Computed values

We ran HSE on Ca2Sr2SiGe (P-4m2) and found that its computed band gap is 0.9 eV.
We ran HSE on K3AuSn4 (Pmmn) (at a pressure of 3 GPa) and found that its computed band gap is 0.7 eV.
We ran HSE on PbCd2S3 (P3m1) and found that its computed band gap is 2.0 eV.
We ran GGA-PBEsol on Au3TaSe4 (Ima2) and found that its computed band gap is 0.0 eV.